BaSeS2 in P-421m, No. 113 was studied in r2SCAN+rVV10, where its conduction-band effective mass equals 0.76 m0. Within r2SCAN meta-GGA, HoV6Sn6 in P6/mmm, No. 191 is found to have a Ho 5d PDOS per atom integrated over occupied states of 2.5, a band center ε_5d − E_F of occupied Ho states of -2.34 eV, a V 3d PDOS per atom integrated over occupied states of 4.0, a band center ε_3d − E_F of occupied V states of -1.41 eV, a Sn 5s PDOS per atom integrated over occupied states of 1.4 and a band center ε_5s − E_F of occupied Sn states of -7.67 eV. Within GW (G0W0@r2SCAN), Cs2SeCl6 in Fm-3m, No. 225 is found to have a calculated VBM–CBM gap of 4.31 eV. Within r2SCAN meta-GGA, Cu6Al in R-3, No. 148 is found to have a single-crystal elastic constant C15 of -44.8 GPa.